Computed values

According to r²SCAN+rVV10, gold substituting for molybdenum (Au_Mo) in D019 Co₃Mo (1/6 substitution) has a DOS near E_F (about ±0.4 eV) of 0.865 states/eV per atom, a spin polarization P close to the Fermi level of -24.07 %, a total spin magnetic moment of the cell of 16.48 μ_B and a maximum spin magnetic moment on a single atom of 1.350 μ_B.

At the PET-MAD-S 1.6 (machine-learned potential) level, Hf₃Mg₈Pb₄Zr [I4/mmm] shows a formation energy from the elements of -0.07 eV per atom.